Simulation summary

ωB97X-D3(BJ) gives the gas-phase addition Mo((CH3)3CN)2(N(CH3)2)2 + SiH4 → MoH(SiH3NC(CH3)3)((CH3)3CN)(N(CH3)2)2 a Si-H distance (broken bond, in the product) of 3.64 Å, a Si-H Mayer bond order (broken bond, in the product) of 0.00, a Mo-H distance (new bond in the product) of 1.68 Å, a Mo-H Mayer bond order (new bond in the product) of 0.91, a Si-N distance (new bond in the product) of 1.78 Å and a Si-N Mayer bond order (new bond in the product) of 0.87. B3LYP-D4/C-PCM gives the intermediate in the aqueous cleavage of the Si-H bond of Si(SiH3)2F-H (a cluster model of silicon) by water (helped by NH3) (3 further explicit waters, etchant at 1 mol/L, associative path; at this point: adduct) a Si-H distance (bond to the leaving group) of 1.490 Å, a Si-O distance (new bond) of 1.803 Å and an angle between the new bond and the bond to the leaving group of 95 degrees. ωB97X-D3(BJ) gives the gas-phase protolysis SiH(N(CH3)2)3 + HI → SiI(N(CH3)2)3 + H2 a Si-H distance (reacting bond in the first reactant) of 1.49 Å, a Si-H Mayer bond order (reacting bond in the first reactant) of 0.97, a Hirshfeld charge on the Si in the first reactant of 0.41 e, a H-I distance (reacting bond in the second reactant) of 1.61 Å and a H-I Mayer bond order (reacting bond in the second reactant) of 0.99. ωB97X-D3(BJ) gives the gas-phase formation of SiCl₂I₂ and H₂ from SiHCl₂I and HI by protonolysis a Si-H distance (reacting bond in the first reactant) of 1.47 Å, a Si-H Mayer bond order (reacting bond in the first reactant) of 0.94, a Hirshfeld charge on the Si in the first reactant of 0.30 e, a H-I distance (reacting bond in the second reactant) of 1.61 Å and a H-I Mayer bond order (reacting bond in the second reactant) of 0.99. B3LYP-D4/C-PCM gives the second transition state in the aqueous cleavage of the Si-H bond of SiH(SiH3)2-H (a cluster model of silicon) by HF (2 further explicit waters, etchant at 1 mol/L, associative path; at this point: Si-H breaks and H transfer) a Si-H distance (bond to the leaving group) of 1.590 Å and a magnitude of the imaginary frequency of 108 cm-1. B3LYP-D4/C-PCM gives the third intermediate in the aqueous oxidation of the Si-H bond of SiF3-H by H2O2 with F⁻ (3 further explicit waters, etchant at 1 mol/L, its parts already together, multistep oxidation; at this point: adduct) a Si-H distance (bond to the leaving group) of 1.474 Å, a Si-O distance (new bond) of 1.721 Å and an angle between the new bond and the bond to the leaving group of 124 degrees. B3LYP-D4/C-PCM gives the first intermediate in the aqueous oxidation of the Si-H bond of SiH(NH2)2-H (a cluster model of hydrogen-rich nitride or polysilazane) by HO2⁻ (3 further explicit waters, etchant at 1 mol/L, multistep oxidation; at this point: adduct) a Si-H distance (bond to the leaving group) of 1.508 Å, a Si-O distance (new bond) of 1.814 Å and an angle between the new bond and the bond to the leaving group of 91 degrees. ωB97X-D3(BJ) gives the reactant complex of the gas-phase oxidative addition Rh(C2H4)Cp + SiHCl3 → RhH(SiCl3)(C2H4)Cp (singlet spin state) a Si-H distance (bond that the reaction breaks) of 1.46 Å, a Si-H Mayer bond order (bond that the reaction breaks) of 0.94, a Rh-Si distance (bond that the reaction forms) of 3.10 Å, a Rh-Si Mayer bond order (bond that the reaction forms) of 0.12, a Rh-H distance (bond that the reaction forms) of 3.13 Å and a Rh-H Mayer bond order (bond that the reaction forms) of 0.00. B3LYP-D4/C-PCM predicts that the third transition state in the aqueous oxidation of the Si-H bond of SiH(OH)2-H by peracetic acid (3 further explicit waters, etchant at 1 mol/L, multistep oxidation; at this point: H-O forms, Si-H breaks and O-O breaks) has a Si-H distance (bond to the leaving group) of 1.586 Å and a magnitude of the imaginary frequency of 571 cm-1. B3LYP-D4/C-PCM gives the first transition state in the aqueous oxidation of the Si-H bond of SiH2(SiH3)-H (a cluster model of silicon) by H2O2 with NH3 (3 further explicit waters, etchant at 1 mol/L, its parts already together, multistep oxidation; at this point: Si-O forms) a Si-H distance (bond to the leaving group) of 1.492 Å, a magnitude of the imaginary frequency of 60 cm-1, a Si-O distance (forming bond) of 2.159 Å and an angle between the forming bond and the bond to the leaving group of 77 degrees. ωB97X-D3(BJ) gives the activated complex in the gas-phase protolytic reaction between SiHCl₃ and HBr that yields SiBrCl₃ and H₂ (via the spin-singlet route) a Si-H distance (breaking bond) of 1.66 Å, a Si-H Mayer bond order (breaking bond) of 0.46, a H-Br distance (breaking bond) of 1.81 Å, a H-Br Mayer bond order (breaking bond) of 0.30, a Si-Br distance (forming bond) of 2.60 Å and a Si-Br Mayer bond order (forming bond) of 0.66.